Calculated properties

Within SevenNet-0 (machine-learned potential), Ta<sub>3</sub>Hf<sub>2</sub>N<sub>4</sub> in P-3m1 is found to have a shear modulus (Hill average) of 53.79 GPa, a Young's modulus (Hill average) of 151.5 GPa, an elastic constant C11 of 352.0 GPa, an elastic constant C12 of 234.1 GPa, an elastic constant C13 of 242.7 GPa and an elastic constant C33 of 323.5 GPa.
AlY<sub>3</sub>N in Pm-3m was studied in PET-OMAD-S (machine-learned potential), where its shear modulus (Hill average) equals 68.57 GPa, its Young's modulus (Hill average) equals 163.4 GPa, its elastic constant C11 equals 178.7 GPa, its elastic constant C12 equals 43.19 GPa, its elastic constant C44 equals 69.12 GPa and its Poisson's ratio (Hill average) equals 0.192.
HfSi<sub>4</sub>C<sub>5</sub> in P3m1 was studied in GFN1-xTB (tight binding) (remark: doubtful: the cell is unstable against strain in DFT), where its shear modulus (Hill average) equals 47.30 GPa, its Young's modulus (Hill average) equals 129.9 GPa, its elastic constant C11 equals 331.3 GPa, its elastic constant C12 equals 105.9 GPa, its elastic constant C13 equals 78.60 GPa and its elastic constant C33 equals 345.7 GPa.
Within SevenNet-l3i5 (machine-learned potential), TaKF<sub>6</sub> in Fm-3m is found to have a shear modulus (Hill average) of 4.75 GPa, a Young's modulus (Hill average) of 13.02 GPa, an elastic constant C11 of 39.82 GPa, an elastic constant C12 of 5.01 GPa, an elastic constant C44 of 1.16 GPa and a Poisson's ratio (Hill average) of 0.369.